Simulation summary

When Hf replacing Ag at the coherent twin interface with (111) twin plane in Ag (Fm3̄m, No. 225) (relative to its site in the bulk) is calculated with PBEsol on rescaled r2SCAN geometries (VASP) (remark: not checked against measurements), the site energy at 0.0 Å from the fault center (hexagonal stacking) is 0.031 eV and the E_seg (cubic stacking, 2.4 Å from the fault midplane) is -0.003 eV.
We ran RPBE on rescaled r2SCAN geometries (VASP) on interstitial N at the coherent twin boundary on (111) in Au (Fm-3m) (relative to its lowest site in the bulk) (remark: not checked against measurements) and found that its E_site at d = 1.8 Å from the fault center (next to 4 Au) is -0.059 eV.